Calculated properties

Task: estimate the TASK on r2SCAN+rVV10 geometries result for a shorted capacitor of wurtzite Al0.67Sc0.33N (0001) between Ti-ended TiN(111) electrodes (8 cation planes thick, ordered alloy with zigzag chains of the rarer cation, rock-salt TiN strained to fit the film, abrupt single-domain model, with 1/3 H added for each outermost cation at its top interface, polarized away from the top interface) (remark: not checked against measurements; the electrode is strained by up to 5.6%).
Answer: through-thickness electric field in the film (positive along P, negative against it) 6.4 MV/cm

Q: What does HSE06 give for a Si-on-La substitution neighboring a N-on-O substitution in A-type lanthanum oxide (minimum-energy configuration at every charge state) (remark: its two charges lie on unlike sites or axes; not checked against measurements)?
A: The (0/-2) CTL above the VBM is 4.79 eV, the dε(0/-2)/dP, referenced to the VBM is 31 meV/GPa and the shift per unit pressure of the (0/-2) trap depth measured from the conduction band edge, E_C − E_T is -26 meV/GPa.

Q: What does RPBE give for tantalum disilicide [P6_222, no. 180] (C40-type structure, fully relaxed shear deformation in the (11-20)[0001] system) (remark: the same calculation in r2SCAN missed its lab check)?
A: The τ_ideal (true shear stress, first peak) is 20.0 GPa.

Q: What does r2SCAN give for an O atom (bonded to 2 In and 1 Ga; 3.65 Å from the defect) at an O vacancy (charge 0; the missing O was bonded to 2 In and 1 Ga; nearest metals In at 1.6 Å, Ga at 1.7 Å, In at 2.2 Å, In at 3.1 Å and Zn at 3.5 Å) in a-InGaZnO (In:Ga:Zn = 3:1:1) (remark: such values missed their lab check; a learned potential made the glass)?
A: The oxygen-17 quadrupolar coupling C_Q is 3.54 MHz and the quadrupolar asymmetry parameter η_Q is 0.58.

Task: estimate the r2SCAN result for Sn on W's site in WC [P-6m2].
Answer: q_Bader(Sn) 1.41 e, μ(Sn) 0 μB, defect relaxation volume 5.0 Å³, shortest Sn-C interatomic distance 2.33 Å and shortest Sn-W interatomic distance 2.84 Å

Q: What does r2SCAN with half a core hole give for an O atom (neighbours Ga at 1.84 Å (which has 4 O), In at 2.09 Å (5 O), In at 2.30 Å (6 O)) in non-crystalline In-Ga oxide of metal composition In:Ga = 3:1 (quenched structure 8, no defects, broadening of 1 eV, energy axis shifted so the ZnO peak matches experiment) (remark: not checked against measurements; a learned potential made the glass)?
A: The σ_peak (O K-edge absorption, 1st of 5 peaks) is 0.89 Mb, the absolute height of the 2nd of 5 peaks in the oxygen K-edge absorption spectrum is 0.77 Mb, the photoabsorption cross-section σ at the 3rd of 5 O K-edge peaks is 1.05 Mb, the O K-edge absorption cross section at the 4th of 5 peaks is 0.82 Mb and the O K-edge absorption cross section at the 5th of 5 peaks is 0.44 Mb.

Q: What does PBE0-D3(BJ)//ωB97X-D3(BJ) give for the reactant complex of the gas-phase abstraction Rh(acac)3 + CH3 → Rh(CH3C(O)CHC(CH2)O)(acac)2 + CH4 (doublet; acac: acetylacetonate) (remark: not checked against measurements)?
A: The enthalpy relative to the separated reactants at 298 K is -9.0 kJ mol⁻¹.

Q: What does PBEsol on HSE06 geometries give for a Zr-on-Hf substitution neighboring a Mg-on-Hf substitution in m-hafnium oxide (charge -1, spin 1/2, about C1 symmetry, nucleus: Hf with 7 O at 2.04 to 2.23 Å, 2.23 Å from the atom with the most spin) (remark: this charge is never the stable one; the isotropic part lacks core polarization)?
A: The isotropic component of the ¹⁷⁷Hf hyperfine tensor is -13.1 MHz and the ¹⁷⁷Hf anisotropic hyperfine parameter b (A∥ = a + 2b) is -0.45 MHz.

Q: What does LAK on r2SCAN geometries give for an O atom (bonded to 2 Ga and 1 Zn; 3.09 Å from the defect) at an O vacancy holding one H (charge +1; as H on metal; the missing O was bonded to 1 Ga and 3 Zn; nearest metals Zn at 1.9 Å, Zn at 1.9 Å, Ga at 2.0 Å, Zn at 2.4 Å and Zn at 3.7 Å) in amorphous Ga-Zn oxide (Ga:Zn = 1:1) (remark: such values missed their lab check; a learned potential made the glass)?
A: The oxygen-17 quadrupolar coupling C_Q is 5.92 MHz.

Task: estimate the PBEsol result for the Ni interstitial in zircon-type hafnium silicate (most stable configuration on the diffusion path) (remark: not checked against measurements).
Answer: relaxation volume in charge state +2 with the Fermi level at the valence band maximum 6.9 Å³ and ΔV_rel (q = +2, E_F = E_C) 14.2 Å³

Task: estimate the r2SCAN result for an H atom (neighbours Zn at 1.64 Å (which has 2 O), Zn at 1.71 Å (3 O); nearest O at 2.79 and 3.03 Å) at an O vacancy holding one H (charge 0; as H on metal; the missing O was bonded to 2 Ga and 1 Zn; nearest metals Zn at 1.6 Å, Ga at 1.9 Å, Ga at 2.7 Å, Zn at 2.8 Å and Zn at 3.6 Å) in InGaZnO4 in a low-density amorphous state at 5.24 g/cm³ (remark: a learned potential made the glass; this form is never the stable one in HSE06).
Answer: integrated s spin density within the atom's PAW sphere 0.020 electrons

Q: What does transition-state theory on PBEsol give for a single Ir adatom on monolayer h-BN under 3% of biaxial tension (remark: the same calculation in r2SCAN+rVV10 missed its lab check on barriers; functionals disagree on its spin; the prefactor is assumed, and may be tenfold off)?
A: The adatom hop rate per path along the easy diffusion direction at 25 °C is 4.7e+07 s⁻¹, the adatom hop rate per path along the easy diffusion direction at 100 °C is 6.3e+08 s⁻¹, the adatom hop rate per path along the easy diffusion direction at 250 °C is 1.3e+10 s⁻¹ and the adatom hop rate per path along the easy diffusion direction at 400 °C is 7.6e+10 s⁻¹.

Task: estimate the r2SCAN+rVV10 result for a surface Ti atom (bonded to 8 Si, and to N of the adsorbate; 0.1 Å above the adsorbate-free surface's top heavy atom; one of 2 alike) beside reacted TiCp(NMe2)3 (split into C6H18N3Ti (on Si and Ti) and C5H5 (on Ti)) on bare C54-TiSi2(001) (coverage 0.64 per nm²) (remark: the thin slab distorts; the surface is metastable, as it has a lower form; other products may be lower).
Answer: minimum Ti–Si bond length 2.64 Å, Ti-Si bond length (max) 2.91 Å and bond length between surface Ti and adsorbate N 2.13 Å

Q: What does r2SCAN+rVV10//rev-vdW-DF2 give for Si2Cl6 on silicon-terminated tetragonal MoSi2(112) with a pre-existing (CH3)3CN coverage of 2.4 per nm² (slab cell with a surface area of 1.65 nm²) (remark: the same calculation in rev-vdW-DF2 missed its lab check on clean surfaces; the clean surface's cell may differ in width)?
A: The change in adsorbate binding energy from the clean surface (positive = weakened, negative = strengthened) is 0.07 eV.

Q: What does ωB97M-V//ωB97X-D3(BJ) give for gaseous MnCp(CO)(CNMe)⁺ (cation of: carbonyl(cyclopentadienyl)(methyl isocyanide)manganese) (remark: a ground state's spin is unsure)?
A: The GS spin multiplicity is 6.

Task: estimate the r2SCAN+rVV10 result for the reaction GaCl3(g) → GaCl2* + Cl* (dissociative adsorption; GaCl2 goes to the Ga atom and Cl to the N atom) at two top atoms that face each other across a trough (bare Ga and bare N) on clean GaN(10-10) surface (in-plane supercell area 1.32 nm²).
Answer: zero-point vibrational contribution to ΔE_ads in the pre-reaction state 0.03 eV

Task: estimate the PBEsol on HSE06 geometries result for a vacancy on the Al sublattice neighboring a Mg-on-Al substitution in wurtzite aluminum nitride [P6_3mc, no. 186] (charge -1, spin 3/2, about Cs symmetry, nucleus: Mg with 4 N at 2.00 to 2.03 Å, part of the defect, 2.02 Å from the atom with the most spin).
Answer: net unpaired spin inside the atomic Voronoi polyhedron 0.005 electrons

Task: estimate the HSE06 ΔSCF on r2SCAN geometries result for an In atom (with a share of the trapped electrons; neighbours O at 2.10, 2.14 and 2.15 Å; nearest metal Zn at 2.64 Å; 2.72 Å from the defect) at interstitial H (charge -1; as a hydroxyl; nearest metals Zn at 2.2 Å, Zn at 2.4 Å, Zn at 2.5 Å, In at 2.7 Å and In at 2.7 Å) in amorphous In-Zn oxide (In:Zn = 1:2) (remark: not checked against measurements; a learned potential made the glass; metals trap two of the electrons, and in HSE06 such forms are almost never as stable as charge +1; includes a lasting rearrangement of the glass; without the cell's charged background, about 0.2 eV higher per unit of positive charge).
Answer: core-electron binding energy shift ΔCEBE of In 3d from the In mean in the defect-free film -0.02 eV

Q: What does harmonic transition-state theory on r2SCAN+rVV10//rev-vdW-DF2 give for the ALD surface step Ti(CH3C(CH3)O)* → Ti* + CH3C(CH3)O* on the Si/Ti-terminated Ti5Si3(0001) slab (remark: the same calculation in rev-vdW-DF2 missed its lab check on barriers; run without spin, with rev-vdW-DF2's change with spin added; the program warned about an electronic state)?
A: The log10 k_b (s⁻¹ per site, unit coverages) at 300 °C is 7.7.

Task: estimate the PBEsol ΔSCF on r2SCAN+rVV10 geometries result for a C atom (in a molecule with no bond to the surface; bonded to 3 F and C; one of 2 alike) of intact adsorbed hexafluoroacetylacetone (enol) on (101) surface of α-cristobalite SiO2 with a single-silanol density of 4.9 nm⁻² (adsorbate coverage of 0.61 per nm²) (remark: not checked against measurements).
Answer: C 1s binding energy shift referenced to gas-phase 1,1,1,5,5,5-hexafluoro-2,4-pentanedione (C bonded to 3 F and C), mean over 2 such atoms -0.19 eV

Q: What does DD-PBE0 on HSE06 geometries give for a N-on-O substitution neighboring a Cl-on-O substitution in monoclinic gallium oxide (charge +1, spin 1/2, on the O site with 3 Ga at a mean 1.91 Å and the O site with 3 Ga at a mean 1.87 Å, about C1 symmetry, nucleus: O with 3 Ga at 1.84 to 1.97 Å, 2.67 Å from the atom with the most spin)?
A: The ¹⁷O isotropic hyperfine coupling constant is -22.1 MHz, the anisotropic ¹⁷O hyperfine coupling constant b (A∥ = a + 2b) is -9.40 MHz, the ¹⁷O C_Q is 5.46 MHz and the net unpaired spin inside the atomic Voronoi polyhedron is 0.053 electrons.

Q: What does TASK give for a near-interface Ge vacancy in a pseudomorphic Si0.5Ge0.5/Si(001) heterostructure (2.1 Å deep in Si0.5Ge0.5, measured from interface 1, 4-fold coordinated by Si) (remark: one site in one model; a metastable level in HSE06; a nearby site is lower; a lower state of another sort isn't counted; not converged with the cell's size; the same calculation in HSE06 missed its lab check)?
A: The Fermi level position above the Si0.5Ge0.5 VBM where the stable charge state changes between 0 and -2 is 0.21 eV.

Task: estimate the ωB97M-V//ωB97X-D3(BJ) result for the gas-phase ion-pair formation e⁻ + Si(OMe)3(dmp) → Si(OMe)2(dmp)⁺ + OCH3⁻ + e⁻ (dmp: 3-dimethylaminopropyl) (remark: not checked against measurements).
Answer: reaction threshold energy from thermochemistry at 0 K 7.19 eV

Q: What does r2SCAN give for Sn on Zn's site in MgZnO2 [Pmc21] (an ordered alloy)?
A: The tin Bader net charge at a total defect charge of +2 is 2.39 e, the tin Bader net charge at a total defect charge of +1 is 1.97 e and the tin Bader net charge at a total defect charge of 0 is 1.45 e.

Q: What does r2SCAN ΔSCF on r2SCAN+rVV10 geometries give for a C atom (in C2H6Ga; bonded to 3 H and Ga; one of 2 alike) of reacted GaMe3 (split into C2H6Ga (on O) and CH3O (with O from the slab, with no bond to the surface)) on clean (111)-oriented Cu2O surface (adsorbate coverage of 0.81 per nm²) (remark: its lab check passed, but had no case like this; another termination may be more stable; the surface is metastable, as it has a lower form; includes a rearrangement of the slab; other products may be lower)?
A: The C 1s core ionization energy (relative to the vacuum level of the surface with no adsorbate, calibrated using one experimental peak) is 288.70 eV.

Task: estimate the TASK result for Fe on Ga's site with added H near the interface of Si3N4 on the polar faces of GaN (interface 1 (Si3N4 on Ga-polar GaN(0001)), 3.2 Å into the GaN) (remark: one site in one model; its depth differs with its charge; not checked against measurements).
Answer: Fermi level position above the GaN VBM where the stable charge state changes between +1 and 0 1.45 eV

Task: estimate the LDA result for single-layer NbOI2-type TaOClI in which Cl and I occupy alternate bridge sites and each short metal pair straddles a bridging Cl (in a form with the metals paired across the other halogen, from a polar start, on its own relaxed lattice) (remark: not checked against measurements; it has no polar well).
Answer: relative energy vs. the polar state 63.30 meV per 8-atom cell

Task: estimate the PBEsol on HSE06 geometries result for Ag on Ge's site in rutile GeO2 [P42/mnm] (charge 0, spin 1/2, about D2h symmetry, nucleus: O with 3 Ge at 1.86 to 1.89 Å, 4.38 Å from the atom with the most spin, mean of 2 alike).
Answer: ¹⁷O isotropic hyperfine coupling constant -18.0 MHz, anisotropic ¹⁷O hyperfine coupling constant b (A∥ = a + 2b) -4.49 MHz, ¹⁷O C_Q 7.71 MHz and net unpaired spin inside the atomic Voronoi polyhedron 0.026 electrons

Q: What does r2SCAN-D4/SMD//B3LYP-D4 give for Si-Si bond cleavage in SiH2(SiH3)-SiH3 (a cluster model of silicon) by F⁻ in aqueous solution (4 additional explicit H₂O, etchant at 1 mol L⁻¹, associative reaction path) (remark: this method missed its lab check)?
A: The relative Gibbs energy of the post-reaction complex (25 °C, separated reactants as zero) is -17.0 kJ mol⁻¹.

Q: What does r2SCAN on r2SCAN+rVV10 geometries give for a C atom (in C4H10N; bonded to 2 H, N and C; one of 2 alike) of reacted Ta(NtBu)(NEt2)3 (split into C12H29N3Ta (on Si) and C4H10N (on Si)) on adsorbate-free Si(100) with buckled Si-Si dimers in a p(2×2) arrangement (adsorbate coverage of 0.42 per nm²) (remark: other products may be lower)?
A: The ground-state partial charge on C from Bader analysis is 0.47 e, the Q_Bader of C (final state, incl. core-hole charge) is -0.71 e, the screening electrons gained by the adsorbate with the core hole (Bader count, which overstates charge transfer) is 0.19 and the difference between the highest and lowest initial-state C 1s shifts of like atoms is 0.11 eV.

Q: What does DD-PBE0 on HSE06 geometries give for the H interstitial neighboring a La-on-Hf substitution in ordered Hf0.5Zr0.5O2 [Pc, no. 7] (polar orthorhombic phase, Hf and Zr in alternate (001) planes, charge +1, spin 1/2, about C1 symmetry, nucleus: Hf with 7 O at 2.03 to 2.25 Å, 2.09 Å from the atom with the most spin) (remark: a lower, rearranged state exists; the isotropic part lacks core polarization)?
A: The isotropic component of the ¹⁷⁷Hf hyperfine tensor is -23.9 MHz and the ¹⁷⁷Hf anisotropic hyperfine parameter b (A∥ = a + 2b) is -0.85 MHz.

Task: estimate the r2SCAN+rVV10 result for the reaction CH3* + H* → CH4(g) (recombinative desorption) at two bonded surface atoms (Ga-CH3 and N-H) on otherwise uncovered (10-10) surface of Al0.5Ga0.5N (in-plane supercell area 1.27 nm²) (remark: not checked against measurements; one random arrangement of the alloy).
Answer: energy change of reaction, final state = separated products 1.63 eV, ΔE_r to the adsorbed product state, prior to desorption 1.35 eV and energy needed to release the adsorbed product into the gas phase 0.28 eV